Simulation summary

[PBEsol on HSE06 geometries] beta-silicon nitride (space group P63/m), C_N-Ge_Si complex, charge 0, spin 1/2, on the N site with 3 Si at a mean 1.73 Å, about Cs symmetry, nucleus: N with 2 Si at 1.72 Å and 1 Ge at 1.82 Å, 3.02 Å from the atom with the most spin, mean of 2 alike: isotropic part of the nitrogen-14 hyperfine tensor = 1.11 MHz, dipolar hyperfine coupling T of ¹⁴N (A∥ = A_iso + 2T) = 0.71 MHz, CQ(¹⁴N) = -2.58 MHz, net spin within the atom's Voronoi cell = 0.011 electrons